Simulation summary

monolayer of MoS2, then modified (S replaced by 2 O: 2.9 per nm²), recoil ejection of SO2 from the surface, kick along the outward normal to the group SO2 as a whole with ligands that it shared with its neighbours, which has 1 S-O and 1 O-Mo bonds to the surface and whose S lies 0.87 Å below the highest atom, 1.40 nm² cell at 0 K, one trajectory after a recoil of 2.577 eV by r2SCAN molecular dynamics (remark: may be off, as the trajectory didn't conserve energy well) → greatest force pulling the SO2 back 1.88 eV/Å, rise of the SO2 at the greatest force 0.590 Å, angle of its flight from the normal (as the SO2 comes clear) 48 degrees, kinetic energy of its lateral motion (as the SO2 comes clear) 0.44 eV, kinetic energy of its rotation and vibration (as the SO2 comes clear) 0.35 eV, kinetic energy of the slab (as the SO2 comes clear) 0.96 eV